Calculated properties

KNa2SbS2Se2 [Fmm2] was studied in PET-OMAD-S+D3(BJ) (machine-learned potential) (remark: doubtful: the cell and its end members may not have kept one structure), where its energy of mixing ΔE_mix (reference states: Na3SbS2Se2 and K3SbS2Se2, both in space group Fmm2) equals -12.54 meV atom⁻¹.